[r2SCAN with HSE06 band edges] Si2ON2 (Cmc21), W on Si's site (remark: spin-orbit coupling matters here, and is left out; less sure for a partly filled d or f shell; the host's gap may be too narrow): (+2/+1) charge transition level above the VBM = 1.66 eV, (+2/+1) charge transition level below the CBM = 4.95 eV, (+1/0) charge transition level above the VBM = 3.11 eV, (+1/0) charge transition level below the CBM = 3.51 eV, (0/−1) charge transition level above the VBM = 4.78 eV, (0/−1) charge transition level below the CBM = 1.84 eV
[r2SCAN+rVV10] AlEt3 adsorbed on Si0.5Ge0.5(100), with OH on each dimer's Si and H on its Ge, on alternate sides of the row, coverage 0.82 per nm², reacted: split into AlC4H11O (with OH from the surface, unbound) and C2H5 (on Si), 1 Al-C bond opened (remark: not checked against measurements; one random arrangement of the alloy; counts from the monomer, though the vapour can be largely dimers; other products may be lower): ΔE_ads, reactive, from the gas phase (exothermic < 0) = -1.69 eV
[scalar-relativistic r2SCAN] an isolated pair of neutral Br and In atoms, lowest electronic state found, positive if the In end is positive: net electric dipole at a pair distance of 0.3 Å = 0.41 D, net electric dipole at a pair distance of 0.35 Å = -1.64 D, net electric dipole at a pair distance of 0.4 Å = 3.00 D, net electric dipole at a pair distance of 0.45 Å = -2.78 D, net electric dipole at a pair distance of 0.5 Å = -3.06 D, net electric dipole at a pair distance of 0.6 Å = -0.65 D
[optB88-vdW on rev-vdW-DF2 geometries] adsorbate-free monoclinic HfO2(-111) surface, ordered monolayer of the phosphonic acid C18H39O3P (R-PO(OH)2 → RPO3H* + H*, R = octadecyl, H* on a surface anion), 4.58 molecules/nm², 2 per cell (remark: not checked against measurements; a proton has passed between the heads, so the equation gives their average form): grafting energy per molecule from the vapour onto the ungrafted surface (favourable when negative) = -4.78 eV
[PBEsol on rescaled r2SCAN geometries] TiSi2 (Fddd), freestanding 1.7 nm (001) film, a < b < c setting, 8 atomic layers thick, ordered N adlayer on the top surface at 5.1 atoms/nm², T = 300 K, transport along [1-10] (remark: not checked against measurements; functionals differ widely on its moments): width-normalised Sharvin conductance G_Sh/W = 9.69 G₀/nm, specific ballistic conductance G_b/A = 0.442 ×10¹⁵ S/m², ballistic conductance per unit area normalised by its bulk value = 0.708, conductivity ratio σ/σ_bulk assuming equal, constant relaxation times = 0.439, ballistic conductance relative to the clean film along the same crystal direction = 0.947
[DFT (PBEsol)] Rh (Fm-3m), Mg on Rh's site at the 1/2⟨110⟩ 60° dislocation, Burgers vector 1/2⟨110⟩, line along ⟨110⟩, glide plane (111), one defect per 8.0 Å of line: distance between Mg and its closest neighboring atom at the core = 2.61 Å, q_Löwdin(Mg) at the dislocation core = 1.15 e, distance r from the core center, most stable site = 3.0 Å, excess Voronoi volume of its most stable site in the clean dislocation core = 7.3 %
[HSE06 on r2SCAN geometries] a-In–Ga–Zn–O with cation ratio In:Ga:Zn = 1:1:4, Ga atom (bonded to 4 O; 3.56 Å from the defect) at interstitial H (charge -1; as H on metal; nearest metals Zn at 1.7 Å, In at 2.0 Å, Zn at 2.4 Å, Zn at 3.1 Å and Ga at 3.3 Å) (remark: such values missed their lab check; a learned potential made the glass; usually not the lowest form at this charge): C_Q (e²qQ/h) of ⁷¹Ga = 22.4 MHz
[DD-PBE0 on HSE06 geometries] alpha-quartz SiO2 (P3221), interstitial H next to interstitial O, charge 0, spin 1/2, about C1 symmetry, nucleus: Si with 4 O at 1.60 to 1.64 Å, 2.68 Å from the atom with the most spin (remark: the isotropic part lacks core polarization): ²⁹Si a_iso = 6.77 MHz, silicon-29 dipolar hyperfine coupling constant (A∥ − A_iso)/2 = -0.64 MHz
[ωB97M-V/SMD//B3LYP-D4] first transition state (TS1) of Si–O bond cleavage by H2O, assisted by H2SO4, in the SiF3-OSiH3 cluster model of SiO2 in water, 3 further explicit waters, etchant at 1 mol/L, its parts already together, associative path; at this point: Si-O forms: Si–O(leaving group) Wiberg bond index = 0.77, IAO-derived charge of the silicon center = 2.08 e, IAO partial charge of the leaving oxygen atom = -1.02 e, WBI of the forming Si–O bond = 0.22
[B3LYP-D4/C-PCM] second intermediate in the aqueous cleavage of the Si-Si bond of SiH2(OH)-Si(SiH3)2GeH3 (a cluster model of SiGe) by OH⁻, 3 further explicit waters, etchant at 1 mol/L, associative path; at this point: with the bond broken and a new group on the center: d(Si–Si) for the bond to the leaving group = 4.145 Å
[r2SCAN + T-matrix and Boltzmann transport] wurtzite AlN (P63mc), Re-on-Al substitution, q = +2, 2 unpaired e⁻, directional avg., excl. free-carrier scattering (remark: this method missed its lab check on dopants that give free carriers; the defect's scattering is probably a little low; leaves out scattering by the defect's spin or reorientation): critical defect concentration for a 10% drop in κ_L at 300 K = 1.4e+18 cm^-3, critical defect concentration for a 50% drop in κ_L at 300 K = 3.1e+19 cm^-3
[transition-state theory on r2SCAN+rVV10] clean (110) surface of tungsten, HfCl4 adsorbed on a full inhibitor layer of CF3COOH (bound by CF3COOH → C2OF3* + O* + ½ H2; 3.4 per nm²), 10 Pa gas pressure, 1.48 nm² cell (remark: not checked against measurements; with estimated vibrations): log10 of the equilibrium site occupancy (fraction of sites) by the intact molecule at 250 °C, neglecting reactions = -2.6
[r2SCAN-D4//ωB97X-D3(BJ)] gas-phase ion-pair formation e⁻ + Cu(OMe) → Cu⁻ + OCH3⁺ (rearranged) + e⁻ (remark: not checked against measurements): minimum energy thermochemically required for the reaction at 0 K = 8.65 eV
[LAK on r2SCAN geometries] a-In–Ga–Zn–O with cation ratio In:Ga:Zn = 1:4:1, Ga atom (bonded to 4 O; 2.90 Å from the defect) at an O vacancy (charge +2; the missing O was bonded to 1 In and 2 Ga; nearest metals Ga at 2.4 Å, In at 2.5 Å, Ga at 2.9 Å, Ga at 2.9 Å and Ga at 3.3 Å) (remark: such values missed their lab check; a learned potential made the glass): C_Q (e²qQ/h) of ⁷¹Ga = -11.0 MHz
[ωB97X-D3(BJ)] gaseous GeMe2(tBu), name: (tert-butyl)dimethylgermanium: minimum center–ligand bond length r(Ge–C) = 1.967 Å, maximum centre-to-ligand Ge–C distance = 1.994 Å, smallest C–Ge–C bond angle = 108 degrees, widest C–Ge–C angle = 110 degrees
[r2SCAN+rVV10] otherwise H-terminated Si(001)-2×1, band of the symmetric Ge-H stretch of GeH3 bonded to Ge (2 modes per cell) at the reacting site after the step Ge2H6(g) → GeH3* + GeH3* (at neighbouring atoms of two dimers in one row (bare Ge and bare Ge)), simulation cell of 2.4 nm² (remark: the product may have lower forms): intensity-weighted harmonic frequency ΣI_iω_i/ΣI_i = 2120 1/cm, Morse-estimated fundamental ν_01 = 2041 1/cm, harmonic band position after H → D exchange = 1502 1/cm
[r2SCAN-D4/SMD//B3LYP-D4 with no outer waters] aqueous conversion of [Cu(C2O4)2(H2O)]²⁻ (square pyramidal, doublet, ligand bound by 4 carboxyl O) to [Cu(C2O4)2(H2O)2]²⁻ (octahedral, doublet, ligand bound by 4 carboxyl O), balanced by liquid water; ligand, in any protonation state: oxalate (remark: not checked against measurements): ΔG°(25 °C) = 30.1 kJ/mol
[r2SCAN+rVV10] bare Co(0001), reaction HfCp(OMe)3 → C8H13HfO3* + H* (by C-H scission; HfCp(OMe)3 = (cyclopentadienyl)trimethoxohafnium), 0.84 nm² cell (remark: crowded by its periodic images): d_TS(C–H) of the bond cleaved in the reaction = 1.60 Å, lower limit of the transition-state imaginary frequency = 829 1/cm, ΔE_ZPE of the transition state with respect to the isolated reactants = -0.17 eV
[r2SCAN-D4//ωB97X-D3(BJ)] gas-phase dissociative ionization e⁻ + Co(NMe2)2 → Co(NMe2) + NMe2⁺ + 2 e⁻ (remark: not checked against measurements; a ground state's spin is unsure; the ion is taken intact, though it has a lower isomer): minimum energy thermochemically required for the reaction at 0 K = 11.52 eV
[ωB97M-V with measured sublimation enthalpies and rev-vdW-DF2's formation energy of the solid] WO2Cl2(g) + 5 SiH2I2(g) → WSi2(s) + SiCl2(g) + 2 SiO(g) + 10 HI(g) (remark: this method missed its lab check): enthalpy of reaction at 298 K = 7.25 eV
[ωB97X-D3(BJ)] gaseous Mg(thd)⁻, singlet, anion of: (2,2,6,6-tetramethyl-3,5-heptanedionato)magnesium: E_ZPE = 7.699 eV
[r2SCAN+rVV10//rev-vdW-DF2] reaction Al(CH3)2(Cp)* → Al(CH3)2* + (Cp)* on Al-terminated Al3Ta(110) (remark: this method puts whole depositions too far uphill): reaction energy E_rxn, non-interacting separate adsorbates = 0.20 eV
[r2SCAN+rVV10 with spin–orbit coupling] Sb adatom defect on a suspended 1T-SnSe2 monolayer (remark: such values missed their lab check): (+2/+1) charge transition level above the VBM = -0.18 eV, (+2/+1) charge transition level below the CBM = 1.25 eV, (+2/+1) charge transition level relative to the vacuum level = -6.47 eV
[r2SCAN+rVV10//rev-vdW-DF2] the reaction SiH2CH2CHCH2* → CH2CHCH2* + SiH2* on Si-terminated MnP-type RhSi(011) (axes b < a < c) (remark: the same calculation in rev-vdW-DF2 missed its lab check; no saddle, as the path falls straight to the products): energy of the highest point on the proposed path relative to the adsorbed reactant = 0.49 eV
[rev-vdW-DF2] CH3I/PtSi(011), Si-terminated, axes b < a < c: ΔE_ZPE upon adsorption = 0.02 eV, Bader charge on the adsorbate (net) = 0.17 e, ΔΦ (after minus before adsorption) at one adsorbate per 1.58 nm² = -0.62 eV, upper end of the adsorbate's harmonic vibrational spectrum = 3106 1/cm
[r2SCAN+rVV10] bare TiN(100), reaction Ru(EtCp)2 → C14H17Ru* + H* (by C-H scission, on the surface's metal atoms; Ru(EtCp)2 = bis(ethylcyclopentadienyl)ruthenium) at a full inhibitor layer of isopropanol (bound by iPrOH → C3H7O* + ½ H2; 5.0 per nm²), less one molecule per cell,, 1.78 nm² cell: d(C–H) of the reacting pair at the TS = 1.74 Å, d(H–Ti) of the reacting pair at the TS = 2.07 Å, d(C–Ti) of the reacting pair at the TS = 2.27 Å
[transition-state theory on optB88-vdW//r2SCAN+rVV10] bare Ru(0001), reaction MoO2Cl2 → MoO2Cl* + Cl* at a full inhibitor layer of trimethoxy(propyl)silane (bound by Si(nPr)(OMe)3 → SiC6H15O3* + ½ H2; 1.9 per nm²), 1.57 nm² cell, gas at 10 Pa (remark: not checked against measurements; from a constrained structure, not a true saddle; the adsorbed precursor is ionized, so this holds only at about one per cell; the inhibitors move aside, over an unknown barrier; the rate leaves out the wait in a deeper state, so may be far too fast; the top may be a constrained point on the way into the layer; with estimated vibrations): base-10 logarithm of the per-site net rate in s⁻¹ at 250 °C, assuming no competing reactions = 2.0, base-10 logarithm of the per-site net rate in s⁻¹ at 400 °C, assuming no competing reactions = 1.4, base-10 logarithm of the per-site net rate in s⁻¹ at 550 °C, assuming no competing reactions = 0.5
[harmonic transition-state theory on rev-vdW-DF2] reaction MoH(Cp)* → Mo(Cp)* + H* on Mo(111) (remark: this method missed its lab check on barriers): 200 °C forward rate constant, log10(k/s⁻¹) = 11.9, 300 °C forward rate constant, log10(k/s⁻¹) = 12.1, 400 °C forward rate constant, log10(k/s⁻¹) = 12.3, log10 of the reverse rate coefficient in s⁻¹ per surface site at 300 °C, for unit coverages of the reacting species = 10.5
[ωB97M-V/SMD//B3LYP-D4 with no outer waters] the aqueous conversion of [Si(C4H4O6)(OH)3]⁻ (trigonal bipyramidal, singlet, ligand bound by 1 alcohol O and 1 carboxyl O, protonated at alcohol O and carboxyl O) to [Si(C4H3O6)(OH)2]⁻ (tetrahedral, singlet, ligand bound by 1 alcohol O and 1 carboxyl O, protonated at alcohol O), balanced by liquid water; ligand, in any protonation state: L-tartrate (remark: not checked against measurements): ΔG°(25 °C) = 17.9 kJ/mol
[ωB97M-V/SMD//B3LYP-D4 with no outer waters] aqueous conversion of [WO2(C2HO4)(C2H2O4)(OH)(H2O)] (distorted octahedral, singlet, ligand bound by 2 carboxyl O, protonated at carboxyl O ×3) to [WO2(C2HO4)(C2H2O4)(OH)] (octahedral, singlet, ligand bound by 3 carboxyl O, protonated at carboxyl O ×3), balanced by liquid water; ligand, in any protonation state: oxalate (remark: not checked against measurements): ΔG°(25 °C) = -8.9 kJ/mol
[r2SCAN meta-GGA] ZnGaInO4 (P2/m), pair made of H at an interstitial site and an O self-interstitial, Ga and Zn ordered in rows, charge +1, C1 symmetry, local vibrational mode: the 4th highest of 4, a bend or wag of H across its bond to O: harmonic frequency shift on replacing the defect's hydrogen with deuterium = -241.0 1/cm, harmonic H/D frequency ratio with the defect's H replaced by D = 1.334, harmonic ¹⁶O → ¹⁸O isotope shift for the defect O atom = -9.2 1/cm
[optB88-vdW//rev-vdW-DF2] the reaction CH3CH(CH3)CH3* → CH3CH(CH2)CH3* + H* on Al-terminated RuAl(100) (remark: not checked against measurements): reaction energy E_rxn, non-interacting separate adsorbates = 0.03 eV